crystal  symmetry  functional  remark  orientationally averaged effective hole mass (harmonic average) [m_0]
KLiSe  No. 187  BLYP  -  1.035
MgZnSe₂  No. 160  MGGAC  -  0.459
CsLiO  No. 129  LDA  -  1.711
Ba2SrRe2O8  R-3m  PBEsol  not the ground state; doubtful: the gap is so narrow that the bands may be inverted  1.823